Formula	Case	Theory	Remark	Result
a-SiO2 with an OH site density of 4.1 sites/nm²	(cyclopentadienyl)tris(dimethylamido)zirconium adsorbed on a full inhibitor layer of (dimethylamino)trimethylsilane (bound by SiMe3(NMe2) + H* → SiC3H9* + C2H7N; 2.8 per nm²), less one molecule per cell,, 1.45 nm² surface unit cell, gas-phase pressure of 10 Pa	transition-state theory on r2SCAN+rVV10	not checked against measurements; one patch of a glass that a learned potential made; the slab has a lower form; with estimated vibrations	log10 of the equilibrium fractional coverage by the intact molecule, ignoring reactions (250 °C) -8.8
fluorine-functionalized amorphous HfO2 at a coverage of 6.7 F/nm²	HfCl4 adsorbed on a full inhibitor layer of aniline (bound by aniline → aniline*; 3.3 per nm²), 1.19 nm² surface unit cell, gas-phase pressure of 10 Pa	transition-state theory on HSE06-D3(BJ)//r2SCAN+rVV10	not checked against measurements; one patch of a glass that a learned potential made; the slab has a lower form; with estimated vibrations	log10 of the equilibrium fractional coverage by the intact molecule, ignoring reactions (250 °C) -6.9
Ru(0001)-(2×2)-O (0.25 ML, hcp sites)	MoO2Cl2 adsorbed on a full inhibitor layer of aniline (bound by aniline → C6H6N* + ½ H2; 4.0 per nm²), 1.76 nm² surface unit cell, gas-phase pressure of 10 Pa	transition-state theory on rev-vdW-DF2//r2SCAN+rVV10	not checked against measurements; with estimated vibrations	log10 of the equilibrium fractional coverage by the intact molecule, ignoring reactions (400 °C) -9.1
bare tungsten(110)	tetrakis(tert-butoxo)hafnium adsorbed on a full inhibitor layer of butanethiol (bound by BuSH → C4H9S* + ½ H2; 6.1 per nm²), 1.48 nm² surface unit cell, gas-phase pressure of 10 Pa	transition-state theory on optB88-vdW//r2SCAN+rVV10	not checked against measurements; with estimated vibrations	log10 of the equilibrium fractional coverage by the intact molecule, ignoring reactions (250 °C) -9.0
bare TiN(100) surface	bis(ethylcyclopentadienyl)ruthenium adsorbed on a full inhibitor layer of diethyl sulfide (bound by Et2S → C2H5S* + C2H5*; 2.2 per nm²), 1.78 nm² surface unit cell, gas-phase pressure of 10 Pa	transition-state theory on rev-vdW-DF2//r2SCAN+rVV10	not checked against measurements; with estimated vibrations	log10 of the equilibrium fractional coverage by the intact molecule, ignoring reactions (250 °C) -7.5
bare Cu(111)	HfCl4 adsorbed on a full inhibitor layer of butylsilane (bound by SiH3(nBu) → SiC4H11* + ½ H2; 6.1 per nm²), less one molecule per cell,, 1.48 nm² cell, gas at 10 Pa	transition-state theory on rev-vdW-DF2//r2SCAN+rVV10	not checked against measurements; with estimated vibrations	log10 of the equilibrium fractional coverage by the intact molecule, ignoring reactions (250 °C) -9.6
amorphous MoO3 with 4.1 OH per nm² (a model of molybdenum's native oxide)	H2 adsorbed on a full inhibitor layer of bis(dimethylamino)dimethylsilane (bound by SiMe2(NMe2)2 + H* → SiC4H12N* + C2H7N; 2.0 per nm²), 1.46 nm² cell, gas at 10 Pa	transition-state theory on r2SCAN+rVV10	this method missed its lab check on layers' densities and losses; one patch of a glass that a learned potential made	log10 of the equilibrium fractional coverage by the intact molecule, ignoring reactions (250 °C) -7.5
hydroxylated rutile SnO2(110), with 4.7 terminal OH and 4.7 bridging OH per nm²	tetrakis(dimethylamido)hafnium adsorbed on a full inhibitor layer of (dimethylamino)trimethylsilane (bound by SiMe3(NMe2) + H* → SiC3H9* + C2H7N; 2.3 per nm²), less one molecule per cell,, 1.29 nm² cell, gas at 10 Pa	transition-state theory on HSE06-D3(BJ)//r2SCAN+rVV10	not checked against measurements; sensitive to the slab's thickness; with estimated vibrations	log10 of the equilibrium fractional coverage by the intact molecule, ignoring reactions (250 °C) -5.1
a-Al2O3 with an OH site density of 7.2 sites/nm²	MoCl5 adsorbed on a full inhibitor layer of FC6H4NH2 (bound by FC6H4NH2 + OH* → C6H5NF* + H2O; 3.6 per nm²), less one molecule per cell,, 1.11 nm² surface unit cell, gas-phase pressure of 10 Pa	transition-state theory on r2SCAN+rVV10	not checked against measurements; one patch of a glass that a learned potential made; the slab has a lower form; with estimated vibrations	log10 of the equilibrium fractional coverage by the intact molecule, ignoring reactions (400 °C) -3.9